Computed values

indium zinc oxide (amorphous, 2 In per 1 Zn), O atom (bonded to 3 In and 1 Zn; 3.75 Å from the defect) at interstitial H (charge -1; as a hydroxyl; nearest metals Zn at 2.5 Å, In at 2.6 Å, In at 2.6 Å, Zn at 2.7 Å and In at 2.9 Å)
functional: r²SCAN
remark: such values missed their lab check; a learned potential made the glass; it may ionize in a larger cell; metals trap two of the electrons, and in HSE06 such forms are almost never as stable as charge +1; includes a lasting rearrangement of the glass
¹⁷O quadrupolar coupling constant C_Q: -1.81 MHz
EFG tensor asymmetry: 0.61

bare (0001)-oriented titanium surface, C atom (in C4H10NSi; bonded to 2 H and Si, and to 3 Ti of the surface) of reacted SiMe2(NMe2)2 (split into C4H10NSi (on Ti), 2 × H (on Ti) and C2H6N (on Ti)), coverage 0.84 per nm²
functional: RPBE ΔSCF on r2SCAN+rVV10 geometries
remark: its lab check passed, but had no case like this; other products may be lower
E<sub>B</sub>(C 1s) (E<sub>F</sub> = 0, calibrated to one experimental line): 283.74 eV

subsurface interstitial O under the Al-terminated γ-TiAl(110) surface, indices of the four-atom cell, the most weakly bound atom of an adsorbed layer of 10.2 O atoms/nm² (7 per cell), with the others left on the surface, most stable site 2.15 to 5 Å deep
functional: rev-vdW-DF2
ν<sub>min</sub>(O) (lowest of 3 modes, fixed host): 369 cm^-1
second lowest of the three O normal-mode frequencies in a rigid host: 488 cm^-1
highest of the three O normal-mode frequencies in a rigid host: 519 cm^-1

amorphous In-Ga-Zn-O (In:Ga:Zn = 3:1:1), In atom (bonded to 5 O; 3.17 Å from the defect) at interstitial H (charge -1; as a hydroxyl; nearest metals Zn at 2.6 Å, In at 2.9 Å, In at 2.9 Å, Ga at 3.0 Å and In at 3.1 Å)
functional: LAK on r2SCAN geometries
remark: such values missed their lab check, which had only other elements; a learned potential made the glass; it may ionize in a larger cell; metals trap two of the electrons, and in HSE06 such forms are almost never as stable as charge +1
¹¹⁵In C_Q: -238 MHz

CH<sub>3</sub>CH(CH<sub>3</sub>)OH* dissociation into CH<sub>3</sub>CH(CH<sub>2</sub>)OH* + H* on the Ru(0001) surface at an acac coverage of 2.5 nm⁻², 1.59 nm² cell, acac: acetylacetonate
functional: r2SCAN+rVV10//rev-vdW-DF2
remark: the same calculation in rev-vdW-DF2 missed its lab check on clean surfaces' barriers
activation energy from the adsorbed reactant: 0.80 eV

ferroelectric orthorhombic hafnium(IV) oxide, C<sub>O</sub>-H<sub>i</sub>, charge +3, at a 3-fold site of O, C1 symmetry, local vibrational mode: the 2nd highest of 5, a bend or wag of H across its bond to C
functional: RPBE at r2SCAN's lattice
harmonic wavenumber ν̃: 1318 cm^-1

indium gallium oxide (amorphous, 1 In per 1 Ga), O atom (bonded to 1 In and 2 Ga; 2.40 Å from the defect) at an O vacancy (charge +2; the missing O was bonded to 1 In and 2 Ga; nearest metals Ga at 1.7 Å, Ga at 1.8 Å, In at 2.1 Å, Ga at 2.9 Å and Ga at 3.2 Å)
functional: LAK on r2SCAN geometries
remark: such values missed their lab check; a learned potential made the glass; includes a lasting rearrangement of the glass
¹⁷O quadrupolar coupling constant C_Q: 4.85 MHz

4H-carborundum, Hg<sub>Si</sub>, 4H polytype, charge 0, spin 1, on the hexagonal site of Si, about Cs symmetry, nucleus: Hg with 4 C at 2.12 to 2.21 Å, part of the defect, 2.21 Å from the atom with the most spin
functional: PBEsol on HSE06 geometries
remark: the isotropic part lacks core polarization
A<sub>iso</sub>(¹⁹⁹Hg): -335 MHz
anisotropic ¹⁹⁹Hg hyperfine constant b (A∥ = a + 2b): -78.1 MHz

parallel bilayer of MgI2 in AbC CaB stacking, sites lettered from the bottom, anions in capitals
functional: DFT-LDA
remark: not checked against measurements
E − E(AbC AbC): 57.45 meV per unit cell
interlayer distance between facing atomic planes: 4.108 angstrom

third transition structure on the aqueous F⁻ pathway for Ge-O bond breaking in Ge(OH)<sub>3</sub>-OGe(OH)<sub>3</sub> as a cluster model of GeO<sub>2</sub>, 4 further explicit waters, etchant at 1 mol/L, associative path; at this point: Ge-O breaks and H transfer
functional: B3LYP-D4/C-PCM
length of the Ge–O bond to the leaving group: 2.576 angstrom
magnitude of the imaginary wavenumber: 702 cm^-1

hafnium(IV) carbide (1 1 0) (Fm-3m), 16.4 Å slab, with a stepped cut in a cell of 4.64 × 6.56 Å, for the outermost C atom
functional: r²SCAN
q<sub>Bader</sub>: -1.87 e
shortest carbon-hafnium distance: 2.189 angstrom

cyclo[CCHCHCHCH]* on Si/Ti-terminated Ti<sub>5</sub>Si<sub>3</sub>(0001)
functional: optB88-vdW//rev-vdW-DF2
remark: the same calculation in rev-vdW-DF2 missed its lab check; the program warned about an electronic state
E<sub>f</sub> (vs. CH<sub>4</sub>(g), H<sub>2</sub>(g)): 4.26 eV

bare α-Al2O3(0001), reaction Ta(NMe2)5 → Ta(NMe2)4* + NMe2* (dissociative adsorption), 1.37 nm² cell
functional: HSE06-D3(BJ)//r2SCAN+rVV10
remark: r2SCAN+rVV10 missed its lab check on barriers
activation energy from the adsorbed state: 0.39 eV
ΔE‡ relative to separated reactants: -2.69 eV
E<sub>a</sub> (reverse): 1.81 eV
overall reaction barrier, taken as the largest uphill energy difference from any earlier to any later state: 0.39 eV

adsorbed CH on the Ni-terminated δ-phase Ni<sub>2</sub>Si(100) slab (lattice parameters b < a < c) with a preadsorbed Si coverage of 13.4 nm⁻², 1.05 nm² cell
functional: rev-vdW-DF2
Bader net charge Q<sub>ads</sub>: -1.88 e
Δφ on adsorption: -0.22 eV
largest harmonic frequency of the adsorbed species: 2996 cm^-1

cubic diamond (carbon), Be<sub>C</sub>-Mg<sub>C</sub>, charge 0, spin 1, about C3v symmetry, nucleus: C with 4 C at 1.53 to 1.55 Å, 2.38 Å from the atom with the most spin, mean of 3 alike
functional: r2SCAN on HSE06 geometries
remark: in a test radical the isotropic part was over 25% off the all-electron value
carbon-13 contact hyperfine coupling: 12.4 MHz
b(¹³C) (where A∥ = a + 2b): 2.25 MHz

fluorite calcium difluoride, Y<sub>Ca</sub>-V<sub>Ca</sub>, charge -1, atom: F with 1 Y at 2.18 Å and 2 Ca at 2.32 Å, 2.2 Å from the defect
functional: r²SCAN
ground-state Bader charge of F: -0.81 e
Bader charge difference Δq of F (defective minus pristine crystal): 0.04 e